First-principles data

HSE12 run on LaCrO4 in P21/c, N substituting for O (site 1 of 4), 1 in 16 finished: calculated ε(lowest unoccupied) − ε(highest occupied) = 3.019 eV, M_tot per cell = 3 μ_B, max. atomic spin moment m_s = 0.832 μ_B
PET-OMat-S (machine-learned potential) run on Ga3ZnSc3Ge2 in P-62m, hexagonal finished: lowest Γ-point phonon frequency excluding acoustic modes (imaginary reported as negative) = 73.12 1/cm
OFR2 run on Cu2PdHf2 in P4/mbm, tetragonal, (100) slab, 6.8 Å slab finished: electronic DOS in a window of about ±0.2 eV centered on the Fermi energy = 0.906 states/eV per atom
PBEsol run on Al3Cu in I4/mmm, tetragonal, Ga-on-Al substitution (Ga_Al) (site 1 of 2), substituted fraction x = 1/24 finished: substitutional energy = 0.01 eV
SCAN run on MgZn2-type Mg2Ba, neutral vacancy on the Mg sublattice (V_Mg) (12-fold site), 36-atom supercell, Ba-rich conditions (remark: doubtful: it includes the strain energy of another functional's geometry) finished: ΔE_f = 0.69 eV
PET-OMat-S (machine-learned potential) run on HfScP2 in I41/amd, tetragonal finished: lowest Γ-point phonon frequency excluding acoustic modes (imaginary reported as negative) = 88.96 1/cm
r²SCAN+D3(BJ) run on SnGeSb4Te8 in Pm, sheet, 1 layer (remark: doubtful) finished: EA = 4.95 eV
HSEsol run on beta-AlLiH4 finished: calculated energy gap = 4.85 eV
PBEsol run on AlCo2Mn in Fm-3m, cubic, Sc-on-Co substitution (Sc_Co), substituted fraction x = 1/16 finished: substitutional energy = 1.52 eV
HSE12 run on KCl2 in C2/m, monoclinic finished: calculated minimum direct band gap = 4.774 eV
PBEsol run on Nb3Ti7, (100)-oriented slab, roughly 13 angstroms thick, using the ordered phase's crystallographic axes, outermost titanium atoms replaced by manganese finished: net magnetic moment μ = 0.03 μB per atom
r2SCAN run on Mg3ZnPt6Si2 in R3m finished: average volume per atom = 15.9 Å^3/atom
r2SCAN run on AgZn2GaO4 in I-42m, (100) surface, 7.2 Å film finished: specific surface energy = 1.32 J m-2
HISS+SOC run on InIrO4 in P2/c, monoclinic, (001) slab, 7.9 Å slab (remark: doubtful: it includes the strain energy of another functional's geometry) finished: specific surface energy = 1.50 J m-2
OFR2 run on TlSe-type InTe, Bi-on-In substitution (Bi_In) (4-fold site), substituted fraction x = 1/16 (remark: doubtful: it includes the strain energy of another functional's geometry) finished: substitutional energy = 1.07 eV
r2SCAN run on NbTa2Hf3C6 in P-1, triclinic, neutral C interstitial (C_i), 24-atom host supercell finished: electronic DOS in a window of about ±0.4 eV centered on the Fermi energy = 0.230 states/eV per atom
HSE06 run on PtSnO4 in I41md, tetragonal, (110) slab, 4.6 Å slab finished: E_vac − E_VBM = 7.81 eV
optB88-vdW run on LaSrSi3 in Cmcm, orthorhombic, (100) slab, 9.0 Å slab (remark: doubtful) finished: electronic DOS in a window of about ±0.2 eV centered on the Fermi energy = 0.752 states/eV per atom
LDA run on Ni3CuAl2 in P4/mmm finished: electronic DOS in a window of about ±0.2 eV centered on the Fermi energy = 0.502 states/eV per atom
r2SCAN run on K2UO4 in I4/mmm, neutral O vacancy (2-fold site), 35-atom cell, from the pure elements finished: ΔE_f = 4.45 eV
r2SCAN run on Bi2STeI2, neutral S-on-Te antisite in a sheet, 36-atom cell (remark: doubtful) finished: EA = 4.67 eV
HSE06 run on Al4Cu2Fe in R-3m, rhombohedral finished: electronic DOS in a window of about ±0.2 eV centered on the Fermi energy = 0.217 states/eV per atom
HSE06 run on Al4CuPdY2 in Amm2, orthorhombic, (010) slab, 4.2 Å slab (remark: doubtful: it includes the strain energy of another functional's geometry) finished: specific surface energy = 1.50 J m-2
r2SCAN run on Al2SiS in I-42d, (110) surface, 3.9 Å film finished: E_vac − E_VBM = 5.41 eV
PBEsol run on Ga2IrSr2 in C2/m, monoclinic finished: θ_D from elastic constants = 189.6 K
OFR2 run on Al2Zr3O in P4132, cubic (remark: doubtful: it includes the strain energy of another functional's geometry) finished: formation energy per atom = -1.29 eV/atom
PBEsol run on Zn2Cd3Se3Te2 in P1, triclinic, Br-on-Se substitution (Br_Se) (next to 4 Cd), substituted fraction x = 1/9 finished: calculated largest spacing between adjacent energy levels near the Fermi level = 0.334 eV, calculated ε(lowest unoccupied) − ε(highest occupied) = 0.000 eV
PBEsol run on Sr3BaO4 in Pm-3m, cubic, As-on-O substitution (As_O) (next to 6 Sr), substituted fraction x = 1/16 (remark: doubtful: differences from other cells or methods may come from unequal k-meshes, smearings or other settings) finished: max. atomic spin moment m_s = 0.476 μ_B
PBEsol run on Cu4ZrMg3 in R-3m, rhombohedral, Mo-on-Zr substitution (Mo_Zr), substituted fraction x = 1/4 finished: electronic DOS in a window of about ±0.4 eV centered on the Fermi energy = 0.447 states/eV per atom
r2SCAN run on MgCa4 in P-421c, tetragonal, (110) slab, 19.9 Å slab finished: specific surface energy = 0.47 J m-2
PBEsol run on GaCo2Y2 in P4/mbm, tetragonal finished: formation energy per atom = -0.32 eV/atom
HSE06 run on SnCaK2O4 in P2/m, monoclinic, Cl-on-O substitution (Cl_O) (next to 1 Ca and 2 Sn), substituted fraction x = 1/16 (remark: doubtful: it includes the strain energy of another functional's geometry) finished: substitutional energy = 2.95 eV